DFT results

Co₅Ni₆Al (Pmmm), double counting: fixed, bands: r2scan, kelvin: 600 | r2SCAN+DMFT at 600 K with a fixed double counting, paramagnetic | theoretical paramagnetic-phase band gap from dynamical mean-field theory 0.0 eV | largest long-lived local moment along one axis in paramagnetic DMFT 0.82 Bohr magnetons | maximum root-mean-square z component of the instantaneous local moment in DMFT 1.60 Bohr magnetons